{"formula": "film of vanadium on SiGe (001)", "xc": "r2SCAN with HSE06 band edges", "n-type Schottky barrier [eV]": 0.62, "p-type Schottky barrier [eV]": 0.42}